Calculated properties

1. C₁₀H₈Br₂Cl₂N₂Pt [P-1, triclinic]: HSE06+D3(BJ) lowest Γ-point phonon frequency excluding acoustic modes (imaginary reported as negative) 37.25 cm-1
2. LiNbRhGa [F-43m]: MACE-MPA-0 (machine-learned potential) lowest Γ-point phonon frequency excluding acoustic modes (imaginary reported as negative) 196.3 cm-1
3. MgAg₆Al [P4/mmm, tetragonal]: r²SCAN lowest Γ-point phonon frequency excluding acoustic modes (imaginary reported as negative) 55.47 cm-1
4. C₁₀H₈Br₂Fe [P2₁, monoclinic], external pressure of 1 GPa: HSE06+D3(BJ) lowest Γ-point phonon frequency excluding acoustic modes (imaginary reported as negative) 33.56 cm-1
5. SrZnGe2O6 [R-3]: r2SCAN+D3(BJ)-ATM lowest Γ-point phonon frequency excluding acoustic modes (imaginary reported as negative) 95.53 cm-1, mean high-frequency relative permittivity 3.170, long-wavelength index of refraction (isotropic average) 1.780, refractive index difference n_e − n_o -0.140
6. Pb6Zn4Se2TeS7 [Pm]: PET-OMat-S (machine-learned potential) lowest Γ-point phonon frequency excluding acoustic modes (imaginary reported as negative) 20.17 cm-1
7. CsMnOSe [P4/nmm]: PET-OMat-S (machine-learned potential) (remark: not the ground state) lowest Γ-point phonon frequency excluding acoustic modes (imaginary reported as negative) -43.93 cm-1
8. V₃Cr₃Ge₂ [R32, rhombohedral]: GGA-PBEsol lowest Γ-point phonon frequency excluding acoustic modes (imaginary reported as negative) 155.8 cm-1
9. Na4AuI2Cl [P-1]: PET-MAD-S 1.6 (machine-learned potential) lowest Γ-point phonon frequency excluding acoustic modes (imaginary reported as negative) 15.71 cm-1
10. Ba4CuAgSi6 [Fmm2]: SevenNet-0 (machine-learned potential) lowest Γ-point phonon frequency excluding acoustic modes (imaginary reported as negative) 45.14 cm-1
11. La3AsS3 [P21/m]: GGA-PBEsol lowest Γ-point phonon frequency excluding acoustic modes (imaginary reported as negative) 29.26 cm-1
12. C₆H₂B₂Cl₂O₄ [P-1, triclinic], external pressure of 2 GPa: HSE06+D3(BJ) lowest Γ-point phonon frequency excluding acoustic modes (imaginary reported as negative) 74.72 cm-1